Computed values

formula & space group & system & theory & remark & result \\
\hline
hexagonal Ni3N & P6322 & Al incorporated on the Ni sublattice, 1 in 18 & BEEF-vdW & - & DOS near E_F (about ±0.4 eV) 0.596 states/eV per atom \\
tetragonal ZrFe4Al8 & I4/mmm & neutral vacant Al site (14-fold site), 26-atom cell & DFT (PBEsol) & - & DOS near E_F (about ±0.4 eV) 0.633 states/eV per atom; spin polarisation in the vicinity of the Fermi level -21.07 %; total magnetic moment per cell 9.57 Bohr magnetons; maximum site-projected spin moment 1.365 Bohr magnetons \\
Nb3S4 & P63/m & La substituting for Nb, 1 in 12 & r2SCAN-L & - & DOS near E_F (about ±0.4 eV) 0.376 states/eV per atom \\
hexagonal WPt3 & P63/mmc & Nb incorporated on the W sublattice, 1 in 6 & HISS & - & DOS near E_F (about ±0.4 eV) 0.355 states/eV per atom \\
tetragonal V2PdCu & P4/mmm & neutral vacant Cu site, 32-atom cell & AM05 & - & DOS near E_F (about ±0.4 eV) 1.071 states/eV per atom \\
Ag8Sn & I4/mmm & - & vdW-DF2 & doubtful & DOS near E_F (about ±0.4 eV) 0.287 states/eV per atom \\
α-Ti & - & substitutional Ni, 1 in 36 & r2SCAN+rVV10 & - & DOS near E_F (about ±0.4 eV) 1.145 states/eV per atom \\
monoclinic Ba2VS4 & P21/m & - & optB88-vdW & - & DOS near E_F (about ±0.4 eV) 0.395 states/eV per atom; spin polarisation in the vicinity of the Fermi level 95.88 %; maximum site-projected spin moment 0.966 Bohr magnetons \\